{"compound": "rhombohedral Sr₃O₂(OH)₂", "space_group": "No. 166", "method": "hybrid DFT (HSE06)", "calculated energy band gap [eV]": 5.2}
{"compound": "triclinic BaAl₂ZrO₆", "space_group": "No. 2", "method": "DFT (r2SCAN)", "volume per atom [Å^3/atom]": 14}
{"compound": "tetragonal Ti₂WRu₅B₂", "space_group": "No. 127", "method": "DFT (r2SCAN)", "bulk modulus [GPa]": 288}
{"compound": "Li2CdGeS4", "space_group": "Pmn21", "method": "HSE06+D3", "E_f [eV atom⁻¹]": -1.0}